Simulation summary

LDA predicts that ScB<sub>7</sub>N<sub>8</sub> (space group Cm) ([010] axis strained uniaxially by +2%) has an average electron effective mass of 1.10 mₑ.

LDA predicts that Sn<sub>4</sub>S<sub>2</sub>TeSe (space group Pm) (+2.4% isotropic strain within the (001) plane) has an average electron effective mass of 0.28 mₑ.

r²SCAN predicts that MgSnGe2N4 (space group Cm) (at 20 GPa) has an average electron effective mass of 0.63 mₑ.

r²SCAN predicts that Lu<sub>2</sub>Hf<sub>2</sub>O<sub>7</sub> pyrochlore has an average electron effective mass of 0.55 mₑ.

r²SCAN predicts that cubic Na<sub>2</sub>MoO<sub>4</sub> ([001] axis strained uniaxially by +1%) (remark: doubtful) has an average electron effective mass of 4.87 mₑ.

LDA predicts that MgZnSn2O6 (space group R3) has an average electron effective mass of 0.26 mₑ.

LAK predicts that Cd<sub>4</sub>Zn<sub>2</sub>SSe<sub>5</sub> (space group P3m1) (-1.5% equibiaxial strain in (0001), other strain components zero) has an average electron effective mass of 0.14 mₑ.

r²SCAN predicts that BaSrTi<sub>2</sub>O<sub>6</sub> (barium strontium titanium oxide) (space group Fm-3m) (+0.5% isotropic strain within the (001) plane) has an average electron effective mass of 0.63 mₑ.

PBE gives Pb5Zr3Ti2O15 (space group R3m) (+2.4% biaxial strain in the (0001) plane, other dimensions held) an average electron effective mass of 1.23 mₑ.

mBJ gives macedonite (PbTiO<sub>3</sub>) (+1.6% isotropic strain within the (110) plane) (remark: doubtful) an average electron effective mass of 1.12 mₑ.

PBEsol gives a freestanding sheet of InGe<sub>2</sub>SbS<sub>5</sub> an average electron effective mass of 0.22 mₑ.

WC gives Rb2LiLuCl6 (space group R-3m) (on the lattice of Cs2LiLuCl6) an average electron effective mass of 1.01 mₑ.

r²SCAN predicts that collinsite (Ca<sub>2</sub>MgH<sub>4</sub>P<sub>2</sub>O<sub>10</sub>) has an average electron effective mass of 0.48 mₑ.

r²SCAN gives BaAl<sub>2</sub>B<sub>2</sub>O<sub>7</sub> (space group R32) (+3% isotropic strain within the (0001) plane) an average electron effective mass of 0.55 mₑ.

r²SCAN gives ZrSiC<sub>2</sub> (space group P3m1) (remark: doubtful) an average electron effective mass of 0.64 mₑ.

PBEsol gives NaAuRe2O8 (space group I-4) an average electron effective mass of 0.71 mₑ.